Simulation summary

According to rev-vdW-DF2, the band of the rock of SiH2 bonded to I and O (mixed with the twist of SiH2 bonded to I and O; skeletal bend at SiH2 bonded to I and O; one mode per cell) at the reacting site after the step O-H* + SiH2I2 → O-SiH2I* + HI on α-cristobalite SiO₂(101) surface with 4.9 single silanol groups per nm² (supercell cross-section 1.6 nm²) (remark: not checked against measurements; the product may have lower forms) has a surface-normal component of the infrared intensity per cell of 2.5 km/mol.
According to r²SCAN, an In atom (bonded to 6 O; 3.91 Å from the defect) at interstitial H (charge -1; as a hydroxyl; nearest metals Zn at 2.5 Å, In at 2.6 Å, In at 2.7 Å, In at 3.4 Å and In at 3.6 Å) in amorphous In-Ga-Zn oxide (In:Ga:Zn = 10:1:1) (remark: not checked against measurements; a learned potential made the glass; it may ionize in a larger cell; metals trap two of the electrons, and in HSE06 such forms are almost never as stable as charge +1; includes a lasting rearrangement of the glass; without the cell's charged background, about 0.2 eV higher per unit of positive charge; with the core hole its sign may differ) has an initial-state In 1s core-level binding energy shift relative to the In average in the defect-free film of -0.17 eV and an In 1s BE shift (initial state only, same atom, defective minus pristine) of 0.03 eV.
According to optB88-vdW//r²SCAN+rVV10, the reaction RuO4 → RuO4* (in which the surface's Si-N bond parts) at a full inhibitor layer of CF3COOH (bound by CF3COOH + NH2* → C2O2F3* + NH3; 3.4 per nm²) on amorphous Si₃N₄ with surface densities of 4.3 NH₂ and 4.3 NH per nm² (simulation cell cross-section 1.16 nm²) (remark: not checked against measurements; from a constrained structure, not a true saddle; its edge-sharing tetrahedra may be unusually reactive; one patch of a glass that a learned potential made; the slab has a lower form) has an apparent activation energy relative to the separated reactants of 3.02 eV, a barrier height measured from the adsorbed state of 3.65 eV and a shift of the transition-state energy by the inhibitor, inhibited less uninhibited surface, each at its best site of 2.83 eV.
According to r²SCAN, a Ga atom (bonded to 4 O at 1.81 to 1.86 Å) in amorphous InGaO_x (In/Ga = 1/2) (melt-quench model no. 1, without defects) (remark: such values missed their lab check; a learned potential made the glass) has a C_Q(⁷¹Ga) of 11.4 MHz and a quadrupolar asymmetry of 0.29.
At the rev-vdW-DF2 level, HF adsorbate on a clean TiN(100) substrate (coverage 0.86 per nm², reacted: split into F (on Ti) and H (on Ti), 1 F-H bond opened) shows a shortest bond from adsorbate F to surface Ti of 1.82 angstrom.
According to LAK on r²SCAN geometries, an In atom (bonded to 6 O; 3.97 Å from the defect) at interstitial H (charge -1; as H on metal; nearest metals Zn at 1.6 Å, Zn at 1.8 Å, Ga at 2.8 Å, Ga at 3.0 Å and In at 3.1 Å) in amorphous InGaZnO4 (cooled at 3 K/ps) (remark: such values missed their lab check, which had only other elements; a learned potential made the glass; usually not the lowest form at this charge) has a ¹¹⁵In quadrupolar coupling constant C_Q of 169 MHz.
At the HSE06 (relaxed in HSE06) level, O-vacancy defect in an a-Ga-Zn-O film composition of Ga:Zn = 1:1 (atomic) (162-atom model no. 6) (remark: a learned potential made the glass; not checked against measurements) shows an activation energy for long-range migration out of the deepest trap site, charge +2 of 1.63 eV.
According to ωB97M-V//ωB97X-D3(BJ), the gas-phase dissociation P(OH)2⁻ (in loosely held pieces) → P(OH) + OH⁻ (remark: not checked against measurements; a ground state's spin is unsure) has an E_diss at 0 K of 2.94 eV.